Calculated properties

At the TASK level, C18H8N4O2 (space group P21/c) (at 1 GPa) shows a calculated smallest direct gap of 1.511 eV. At the HSE06 level, Ga2BPAs2 (space group Imm2, orthorhombic) (+2% isotropic strain within the (001) plane) shows a calculated smallest direct gap of 1.388 eV, a hole mass (harmonic mean over directions) of 0.201 m_e, an energy relative to the unstrained cell of 7.694 meV/atom and a mean in-plane stress, positive in tension of 3.280 GPa. According to HSE06+D3(BJ), C10H8BrN3O2 (space group P2_1/m, monoclinic) (-1% isotropic strain within the (001) plane) has a calculated smallest direct gap of 3.308 eV. According to LDA, the zinc selenide ZnSe (space group P4_2/mnm, tetragonal) (-0.75% isotropic strain within the (100) plane) has a calculated smallest direct gap of 1.147 eV. In the lab, unstrained ZnSe (sphalerite, F-43m) shows a band gap of 2.58 eV (at Γ).